[PBEsol] YNb2Ru3 (space group P4/mmm): lowest zone-center optical phonon frequency (negative if imaginary) = 75.18 cm⁻¹